Calculated properties

HSE predicts that the (11$\bar{2}$0) surface plane of palladium nickel fluoride PdNiF$_6$ (#148) (7.4 Å thick film) has a γ$_{surf}$ of 0.69 J/m2.
GGA-PBEsol predicts that the (010) surface plane of intermetallic AgCu$_2$AuSn$_2$ (#63) (6.3 Å thick film) has a γ$_{surf}$ of 0.66 J/m2.
r²SCAN gives the (010) surface plane of AlIn$_2$As$_2$Sb (#8) (10.8 Å thick film) a γ$_{surf}$ of 0.55 J/m2.
HSE gives the (100) surface of WTiSiGe3 (C2) (8.4 Å film) (remark: doubtful: it includes the strain energy of another functional's geometry) a γ$_{surf}$ of 1.53 J/m2.